{"compound": "NbAs", "space_group": "I41md, tetragonal", "system": "(110) face, 3.6 Å thick", "method": "PET-OMat-S (machine-learned potential)", "surface energy [J/m²]": 1.64}
{"compound": "ordered Hf0.75Ti0.25S2", "space_group": "P2/m, monoclinic", "method": "PBE+D3(BJ)", "mean spacing of the layers [Å]": 5.709}
{"compound": "rocksalt ZrC", "space_group": "Fm-3m, cubic", "system": "(001) face, 11.8 Å thick", "method": "PBE", "work function [eV]": 4.08, "experimental value": "ZrC (Fm-3m): work function 3.9 eV"}
{"compound": "CdS", "space_group": "P63mc, hexagonal", "system": "(10-10) face, 3.6 Å thick", "method": "HSE06", "electron affinity [eV]": 3.49, "experimental value": "CdS (wurtzite, P63mc): electron affinity 4.73 eV"}